We ran TASK on CuAl3As2Se2 (space group No. 115) (fixed CuAl3As2Te2 cell) and found that its calculated Eg is 1.57 eV.